Simulation summary

| Compound | Case | Method | Remark | Smallest-magnitude principal value of the ¹⁷⁷Hf hyperfine tensor [MHz] | ¹⁷⁷Hf A-tensor eigenvalue of intermediate magnitude [MHz] | ¹⁷⁷Hf HFC principal value Aii (greatest in magnitude) [MHz] |
|---|---|---|---|---|---|---|
| ferroelectric orthorhombic hafnium(IV) oxide | Al-vacancy pair (Al_{Hf}–Vac_{O}), charge 0, spin 1/2, on the O site with 4 Hf at a mean 2.18 Å, about C1 symmetry, nucleus: Hf with 6 O at 2.03 to 2.21 Å, with the most spin | HSE06 | hardly checked against measurements for such a metal; the electron may be partly the host's own; the orbital term is left out, and may be large; the isotropic part lacks core polarization | 133 | 141 | 171 |